When NdScO3 (space group Pnma) is calculated with DFT-r2SCAN (remark: of the electrons alone, at long wavelengths), the birefringence Δn is 0.0545.
When Ba3MgO9Ta2 (space group #164) is calculated with DFT-r2SCAN (remark: of the electrons alone, at long wavelengths), the birefringence Δn is 0.0228.